Computed values

At the PBEsol level, MgPt2Al2 (I4/mmm) shows a volume of 15.3 Å³ per atom. At the r2SCANh level, Sr8ZrTi6TeO24 (P-1) shows a calculated band gap of 1.39 eV.